DFT results

According to DFT-r2SCAN, Y7Fe16Co6 (Fm-3m) has a magnetization M of 1.59 Bohr magnetons per atom.
According to DFT-r2SCAN, Bi3O4HF2 (P1, No. 1) has a formation energy of -1.60 eV per atom.
According to DFT-HSE06, PbLu2O4 (Cmcm) has a formation energy of -2.79 eV per atom.
According to r2SCAN+U+rVV10, TiCsBr4 (Cmcm, No. 63) has a formation energy of -1.60 eV per atom.